Q: What does r²SCAN with semicore states give for an In atom (bonded to 6 O at 2.17 to 2.26 Å) in amorphous oxide with a metal composition of In:Ga:Zn = 4:1:1 (pristine, quenched model 5) (remark: such values missed their lab check, which had only other elements; a learned potential made the glass)?
A: The C_Q(¹¹⁵In) is 90 MHz.

Task: estimate the DFT-r2SCAN result for an In atom (bonded to 6 O; 2.73 Å from the defect) at an O vacancy with one H 2.2 Å away (charge -1; as H on metal; the missing O was bonded to 2 In and 1 Zn; the metals nearest to the vacant site are In at 1.6 Å, In at 1.8 Å, Zn at 2.3 Å, In at 3.2 Å and In at 3.3 Å) in amorphous InZnO_x (In/Zn = 1/1) (remark: such values missed their lab check, which had only other elements; a learned potential made the glass; the structure isn't a minimum in HSE06; it may ionize in a larger cell; metals trap two of the electrons, and in HSE06 such forms are almost never as stable as charge +1).
Answer: C_Q(¹¹⁵In) 101 MHz and asymmetry parameter of the nuclear quadrupole interaction 0.71

Task: estimate the LAK on r²SCAN geometries result for an In atom (bonded to 5 O at 2.06 to 2.28 Å) in amorphous In-Zn oxide (In:Zn = 2:1) (defect-free, quenched sample 5) (remark: such values missed their lab check, which had only other elements; a learned potential made the glass).
Answer: C_Q(¹¹⁵In) -209 MHz

Task: estimate the LAK on r²SCAN geometries result for an In atom (with a share of the trapped electrons; neighbours O at 2.10, 2.12 and 2.15 Å; nearest metal In at 2.72 Å; 2.02 Å from the defect) at an O vacancy (charge 0; the missing O was bonded to 3 In; nearest metals In at 1.8 Å, In at 2.0 Å, In at 2.5 Å, Zn at 3.4 Å and Ga at 3.5 Å) in amorphous oxide with a metal composition of In:Ga:Zn = 2:3:1 (remark: such values missed their lab check, which had only other elements; a learned potential made the glass).
Answer: C_Q(¹¹⁵In) -308 MHz and asymmetry parameter of the nuclear quadrupole interaction 0.71

Q: What does DFT-r2SCAN give for an In atom (bonded to 6 O; 3.45 Å from the defect) at interstitial H (charge -1; as H on metal; nearest metals Ga at 1.6 Å, In at 2.1 Å, In at 2.6 Å, In at 3.2 Å and In at 3.5 Å) in amorphous InGaO_x (In/Ga = 2/1) (remark: such values missed their lab check, which had only other elements; a learned potential made the glass; usually not the lowest form at this charge)?
A: The C_Q(¹¹⁵In) is 198 MHz and the asymmetry parameter of the nuclear quadrupole interaction is 0.87.

Task: estimate the LAK on r²SCAN geometries result for an In atom (bonded to 6 O; 3.52 Å from the defect) at an O vacancy (charge +2; the missing O was bonded to 1 In and 2 Ga; nearest metals Ga at 2.1 Å, In at 2.3 Å, Ga at 2.4 Å, Ga at 3.0 Å and In at 3.5 Å) in amorphous In-Ga oxide (In:Ga = 1:1) (remark: such values missed their lab check, which had only other elements; a learned potential made the glass).
Answer: C_Q(¹¹⁵In) 108 MHz

Q: What does LAK on r²SCAN geometries give for an In atom (bonded to 5 O at 2.02 to 2.38 Å) in amorphous form of In2O3 (pristine, quenched model 7) (remark: such values missed their lab check, which had only other elements; a learned potential made the glass)?
A: The C_Q(¹¹⁵In) is 320 MHz.

Task: estimate the HSE06 on r²SCAN geometries result for an In atom (bonded to 5 O; 2.95 Å from the defect) at an O vacancy (charge +2; the missing O was bonded to 2 In and 2 Zn; nearest metals Zn at 2.1 Å, Zn at 2.5 Å, In at 2.5 Å, Zn at 2.9 Å and In at 2.9 Å) in amorphous InZnO_x (In/Zn = 1/3) (remark: such values missed their lab check, which had only other elements; a learned potential made the glass; includes a lasting rearrangement of the glass; the sign means little, as η is near 1).
Answer: C_Q(¹¹⁵In) 279 MHz

Task: estimate the DFT-r2SCAN result for an In atom (bonded to 6 O; 2.36 Å from the defect) at interstitial H (charge -1; as a hydroxyl; nearest metals In at 2.3 Å, In at 2.4 Å, In at 2.7 Å, In at 2.9 Å and In at 2.9 Å) in amorphous In-Ga oxide (In:Ga = 3:1) (remark: such values missed their lab check, which had only other elements; a learned potential made the glass; metals trap two of the electrons, and in HSE06 such forms are almost never as stable as charge +1; the sign means little, as η is near 1).
Answer: C_Q(¹¹⁵In) 139 MHz and asymmetry parameter of the nuclear quadrupole interaction 1

Task: estimate the LAK on r²SCAN geometries result for an In atom (bonded to 6 O; 2.90 Å from the defect) at interstitial H (charge +1; as a hydroxyl; nearest metals Ga at 2.6 Å, In at 2.7 Å, In at 2.8 Å, In at 2.9 Å and Zn at 3.3 Å) in amorphous oxide with a metal composition of In:Ga:Zn = 5:1:6 (remark: such values missed their lab check, which had only other elements; a learned potential made the glass).
Answer: C_Q(¹¹⁵In) -299 MHz

Q: What does LAK on r²SCAN geometries give for an In atom (bonded to 5 O at 2.05 to 2.20 Å) in amorphous oxide with a metal composition of In:Ga:Zn = 1:2:1 (pristine, quenched model 6) (remark: such values missed their lab check, which had only other elements; a learned potential made the glass)?
A: The C_Q(¹¹⁵In) is 335 MHz.

Task: estimate the HSE06 on r²SCAN geometries result for an In atom (neighbours O at 2.07, 2.16, 2.18, 2.21 and 2.32 Å; H at 1.85 Å; nearest metal Ga at 3.02 Å; 1.85 Å from the defect) at interstitial H (charge -1; as H on metal; nearest metals In at 1.9 Å, Ga at 1.9 Å, Zn at 2.6 Å, Ga at 2.8 Å and Zn at 3.1 Å) in amorphous oxide with a metal composition of In:Ga:Zn = 1:4:1 (remark: such values missed their lab check, which had only other elements; a learned potential made the glass; usually not the lowest form at this charge; includes a lasting rearrangement of the glass).
Answer: C_Q(¹¹⁵In) -156 MHz and asymmetry parameter of the nuclear quadrupole interaction 0.57